Simulation summary

1. one additional Cl atom incorporated in an amorphous Ta4N matrix, mean over cells, most stable site half filled in equilibrium with ideal Cl2 gas: RPBE on rescaled r2SCAN geometries (remark: not checked against measurements; a most stable site has a host atom moved to another place, and a lower one may have been missed; a learned potential made the glass) decimal logarithm of the gas-phase pressure in bar at 25 °C 13.3, decimal logarithm of the gas-phase pressure in bar at 100 °C 12.5, decimal logarithm of the gas-phase pressure in bar at 400 °C 10.9
2. an extra N atom in amorphous Ru37Ta37N26, mean over cells, most stable site half filled in equilibrium with ideal N2 gas: PBEsol on rescaled r2SCAN geometries (remark: not checked against measurements; a learned potential made the glass) decimal logarithm of the gas-phase pressure in bar at 25 °C -37.7, decimal logarithm of the gas-phase pressure in bar at 100 °C -28.3, decimal logarithm of the gas-phase pressure in bar at 400 °C -11.7
3. one additional N atom incorporated in an amorphous Ti35Al15N50 matrix, mean over cells, most stable site half filled in equilibrium with ideal N2 gas: r2SCAN (remark: not checked against measurements; a learned potential made the glass) decimal logarithm of the gas-phase pressure in bar at 25 °C -66.3, decimal logarithm of the gas-phase pressure in bar at 100 °C -51.2, decimal logarithm of the gas-phase pressure in bar at 400 °C -24.5
4. an extra F atom in amorphous TiN, mean over cells, most stable site half filled in equilibrium with ideal F2 gas: r2SCAN (remark: not checked against measurements; the glass itself settled at a site, which makes this unsure; a most stable site has a host atom moved to another place, and a lower one may have been missed; a cell of the glass isn't fully settled; a learned potential made the glass) decimal logarithm of the gas-phase pressure in bar at 25 °C -162.9, decimal logarithm of the gas-phase pressure in bar at 100 °C -128.5, decimal logarithm of the gas-phase pressure in bar at 400 °C -67.7
5. an extra F atom in amorphous Cu50Ta50, mean over cells, most stable site half filled in equilibrium with ideal F2 gas: r2SCAN (remark: not checked against measurements; a learned potential made the glass) decimal logarithm of the gas-phase pressure in bar at 25 °C -78.1, decimal logarithm of the gas-phase pressure in bar at 100 °C -60.7, decimal logarithm of the gas-phase pressure in bar at 400 °C -29.9
6. one additional Cl atom incorporated in an amorphous Ti37Al27C36 matrix, mean over cells, most stable site half filled in equilibrium with ideal Cl2 gas: RPBE on rescaled r2SCAN geometries (remark: not checked against measurements; a site's energy may be too low, if the glass itself settled; a most stable site has a host atom moved to another place, and a lower one may have been missed; the glass itself settled at a site, which makes this unsure; a learned potential made the glass) decimal logarithm of the gas-phase pressure in bar at 25 °C -2.5, decimal logarithm of the gas-phase pressure in bar at 100 °C -0.2, decimal logarithm of the gas-phase pressure in bar at 400 °C 3.8
7. one additional O atom incorporated in an amorphous Ta4N5 matrix, mean over cells, most stable site half filled in equilibrium with ideal triplet O2 gas: r2SCAN (remark: not checked against measurements; a most stable site has a host atom moved to another place, and a lower one may have been missed; a learned potential made the glass) decimal logarithm of the gas-phase pressure in bar at 25 °C -144.0, decimal logarithm of the gas-phase pressure in bar at 100 °C -113.2, decimal logarithm of the gas-phase pressure in bar at 400 °C -58.7